Simulation summary

* Ce2MnRuSi2 (space group P-4m2): MACE-MPA-0 (machine-learned potential) V/N 19.6 Å³/atom